Computed values

rigid-ion Morse (force field) predicts that Ca2GeO6Si [Fm-3m] (remark: doubtful: the cell and its end members may not have kept one structure) has a formation energy referenced to the Pm-3m phases of CaSiO3 and CaGeO3 of 1.750 meV per atom.